Computed values

Task: estimate the BEEF-vdW result for BiSbSi₂O₇ [C2, #5] (remark: doubtful: the cell and its end members may not have kept one structure).
Answer: energy relative to the composition-weighted average of Bi₂Si₂O₇ and Sb₂Si₂O₇ in their C2/m forms -4.371 meV atom⁻¹